Simulation summary

Calculations on Co2Al3 in P-3m1 (on the lattice of Co2Ga3) with PBEsol yield a density of states N(E) averaged over approximately EF ± 0.2 eV of 0.796 states/eV per atom.